Simulation summary

Cu12Zn3Ge (P4/mmm) by r2SCAN => per-atom electron population of the occupied Cu(3d) states 9.8, barycentre of the filled part of the Cu 3d band referenced to the Fermi energy -3.29 eV, per-atom electron population of the occupied Zn(3d) states 10, barycentre of the filled part of the Zn 3d band referenced to the Fermi energy -7.74 eV, per-atom electron population of the occupied Ge(4s) states 1.6, barycentre of the filled part of the Ge 4s band referenced to the Fermi energy -9.12 eV
SrY2In2 (P4/mbm) by r2SCAN => g(E_F) 0.54 per eV per atom
ScMn2SiC (Cmcm) by r2SCAN => 44 component of the elastic stiffness tensor in Voigt notation 77.3 GPa, 55 component of the elastic stiffness tensor in Voigt notation 123 GPa, 66 component of the elastic stiffness tensor in Voigt notation 85.5 GPa
La2Ni2Zn (Immm) by r2SCAN => (ρλ)_max (worst transport axis) 25.0 ×10⁻¹⁶ Ω m²
La11Pd4Ga9 (Cmmm) by r2SCAN => Pd-site V_zz 17.7 ×10²¹ V/m², (V_xx − V_yy)/V_zz at the Pd site 0.46, magnitude of e²qQ/h at the Pd site 283 MHz, highest-frequency Pd NQR line 81.7 MHz
LaRh4In6 (I-42m) by r2SCAN => Rh–In nearest-neighbor distance 2.63 Å, La–Rh nearest-neighbor distance 3.24 Å
CaLa3Zn2 (P4/mmm) by r2SCAN => bulk elastic modulus 30 GPa
Rb2Cd2PdCl8 (C2/m) by r²SCAN+rVV10 => Rb-site V_zz -2.57 ×10²¹ V/m², (V_xx − V_yy)/V_zz at the Rb site 0.03, magnitude of e²qQ/h at the Rb site 8.30 MHz, highest-frequency Rb NQR line 4.15 MHz, Cd-site V_zz -15.5 ×10²¹ V/m², (V_xx − V_yy)/V_zz at the Cd site 0.91
Ba2ZnN2 (I4/mmm) by GW (G₀W₀@r²SCAN) => calculated VBM–CBM gap 1.4 eV
PuAm2O6 (P-3m1) by r²SCAN+U => (ρλ)_max (worst transport axis) 57.7 ×10⁻¹⁶ Ω m², current spin polarisation P 100 %
barium diazide (P21/m) by HSE06 => calculated VBM–CBM gap 5.1 eV
TiPd5Ge (P4/mmm) by r2SCAN => magnitude of e²qQ/h at the Ge site 1.84 MHz, highest-frequency Ge NQR line 0.306 MHz
Tl4Y3BiSe8 (R-3m) by r²SCAN+rVV10 => enthalpy of formation -1.3 eV per atom
Ca2NiAu (Amm2) by r2SCAN => real part of the relative permittivity at 633 nm -3.9, absorptive part ε_2 of the complex permittivity for 633 nm light 16
RbKS (Pnma) by r²SCAN+rVV10 shifted to the HSE06 gap => long-wavelength refractive index 1.84, ion-clamped dielectric constant 3.39, n at 589 nm 1.91, birefringence in the long-wavelength limit 0.018, birefringence at 589 nm 0.022, reciprocal dispersive power 16
BaMg2OsH8 (P42/mmc) by r2SCAN => per-atom electron population of the occupied Ba(5p) states 6.0, occupied Ba 5p band centre relative to the VBM -12.03 eV, per-atom electron population of the occupied Os(5d) states 7.6, occupied Os 5d band centre relative to the VBM -1.30 eV, per-atom electron population of the occupied H(1s) states 1.4, occupied H 1s band centre relative to the VBM -3.14 eV
GdIrCu (Imma) by r2SCAN => unsigned on-site spin magnetic moment (Gd, w/ SOC) 7.07 Bohr magnetons, spin contribution to the total magnetic moment with SOC 7.12 μB per formula unit
Y3ScIn4 (P4/mmm) by r2SCAN (remark: metallic, and in good metals electrons carry most of the heat) => B/G 2.47, longitudinal sound velocity 3.94 km/s, shear sound velocity 2.02 km/s, Debye velocity 2.27 km/s, Θ_D 229 K, amorphous limit of the lattice thermal conductivity 0.51 W m⁻¹ K⁻¹
CeTi2O6 (C2/c) by r2SCAN => bulk modulus (K) 138 GPa
C6H6Br3N (P21/m) by r²SCAN+rVV10 => electron band mass 3.40 m₀
Y2Pd4Ga3Al (P-4m2) by r2SCAN => R(450 nm) 39 %, R(550 nm) 55 %, R(633 nm) 68 %, R(650 nm) 69 %
BaRh2As2 (C2/c) by r2SCAN => avg. Im ε_inter for λ from 800 to 2500 nm 28
Na2ZnSiS4 (I-4) by r²SCAN shifted to the HSE06 gap => index of refraction at 589 nm for light polarized perpendicular to the c-axis 2.15, refractive index n_c at 589 nm 2.10
NbMn4Sn (F-43m) by r2SCAN => Mn–Mn nearest-neighbor distance 2.49 Å, Mn–Sn nearest-neighbor distance 2.92 Å, Nb–Mn nearest-neighbor distance 2.93 Å
Y5RuIn4 (P4/mmm) by r2SCAN => average QTAIM atomic volume of Y 17.6 Å3, average QTAIM atomic volume of Ru 28.3 Å3, average QTAIM atomic volume of In 33.6 Å3
Rh2TaIn (Pmmm) by r2SCAN => In-site V_zz -7.05 ×10²¹ V/m², (V_xx − V_yy)/V_zz at the In site 0.72, magnitude of e²qQ/h at the In site 132 MHz, highest-frequency In NQR line 21.0 MHz
TiP3TeO12 (R3c) by r2SCAN => Ti 3d projected DOS at the Fermi level (states/eV per Ti atom) 0.019, P 3p projected DOS at the Fermi level (states/eV per P atom) 0.014, Te 5s projected DOS at the Fermi level (states/eV per Te atom) 0.47, Te 5p projected DOS at the Fermi level (states/eV per Te atom) 0.018, O 2p projected DOS at the Fermi level (states/eV per O atom) 0.061
ZnIn2VO6 (P1) by r²SCAN+U => electron band mass 2.90 m₀
Mg4Pt7Ga6 (Im-3m) by r2SCAN => Pt–Ga nearest-neighbor distance 2.53 Å, Mg–Pt nearest-neighbor distance 2.89 Å
SrMgBr4 (P2/m) by r²SCAN+rVV10 => density of states effective mass of holes 1.9 m₀, valence-band effective DOS at 300 K 6.4e+19 cm⁻³, energy offset between the first and second valence bands 0.26 eV
Ga2TaNb2S6 (R32) by r²SCAN+rVV10 => average QTAIM atomic volume of Ga 23.6 Å3, average QTAIM atomic volume of Ta 12.9 Å3, average QTAIM atomic volume of Nb 13.1 Å3, average QTAIM atomic volume of S 22.8 Å3
Pd2IrTe6 (C2/m) by r²SCAN+rVV10 => 400–700 nm absorption cross section per volume of a sphere in water in the small-particle limit 18 μm²/μm³, 700–1350 nm absorption cross section per volume of a sphere in water in the small-particle limit 5.5 μm²/μm³